Computed values

Cd$_{3}$Se$_{2}$Te (space group No. 156) was studied in HSE06, where its E$_{f}$ equals -0.70 eV atom⁻¹.

Within r2SCAN, Nb$_{3}$Pd (space group No. 223) is found to have an E$_{f}$ of -0.17 eV atom⁻¹.

MgThI$_{6}$ (space group No. 162) was studied in r2SCAN+D3(BJ), where its E$_{f}$ equals -1.58 eV atom⁻¹.

Cd4SSeTe2 (space group P3m1, no. 156) was studied in LDA (remark: doubtful: it includes the strain energy of another functional's geometry), where its E$_{f}$ equals -0.43 eV atom⁻¹.